[r2SCAN+U] Mn2Ti3SnP6O24 (space group No. 146): electron density of states mass = 11 m_e, effective density of conduction states at 300 K = 9.5e+20 per cm³, distance to the next conduction band of its spin = 0.19 eV, distance to the conduction bottom of the other spin = 0.21 eV, hole density of states mass = 17 m_e, effective density of valence states at 300 K = 1.8e+21 per cm³
[r2SCAN+rVV10] ZnAcGeI (space group No. 166): electron density of states mass = 0.45 m_e, effective density of conduction states at 300 K = 7.5e+18 per cm³, distance to the next conduction band = 0.49 eV, hole mass = 1.9 m_e, hole density of states mass = 3.1 m_e, effective density of valence states at 300 K = 1.4e+20 per cm³
[r²SCAN] MgNa2Si5O12 pyroxene: electron density of states mass = 0.45 m_e, effective density of conduction states at 300 K = 7.5e+18 per cm³, distance to the next conduction band = 1.95 eV, hole mass = 13 m_e, hole density of states mass = 12 m_e, effective density of valence states at 300 K = 1.1e+21 per cm³
[r²SCAN] W2ZnLa2Ba2O12 (space group No. 148): electron density of states mass = 9.2 m_e, effective density of conduction states at 300 K = 7e+20 per cm³, distance to the next conduction band = 0.05 eV, hole mass = 5.3 m_e, hole density of states mass = 14 m_e, effective density of valence states at 300 K = 1.4e+21 per cm³
[r²SCAN] SnSrF6 (space group No. 166): electron density of states mass = 0.60 m_e, effective density of conduction states at 300 K = 1.2e+19 per cm³, distance to the next conduction band = 4.83 eV, hole mass = 2.8 m_e, hole density of states mass = 3.6 m_e, effective density of valence states at 300 K = 1.7e+20 per cm³
[r²SCAN] orthorhombic manganese germanium nitride: electron density of states mass = 0.31 m_e, effective density of conduction states at 300 K = 4.4e+18 per cm³, distance to the next conduction band of its spin = 1.13 eV, hole mass = 1.7 m_e, hole density of states mass = 3.0 m_e, effective density of valence states at 300 K = 1.3e+20 per cm³
[r²SCAN] PuB4O8 (space group No. 15): electron density of states mass = 13 m_e, effective density of conduction states at 300 K = 1.2e+21 per cm³, distance to the next conduction band of its spin = 0.00 eV, distance to the conduction bottom of the other spin = 1.05 eV, hole mass = 7.9 m_e, hole density of states mass = 8.8 m_e
[r²SCAN] Pa2AcLaO8 (space group No. 119): electron density of states mass = 7.1 m_e, effective density of conduction states at 300 K = 4.7e+20 per cm³, distance to the next conduction band = 0.09 eV, hole mass = 1.4 m_e, hole density of states mass = 4.1 m_e, effective density of valence states at 300 K = 2.1e+20 per cm³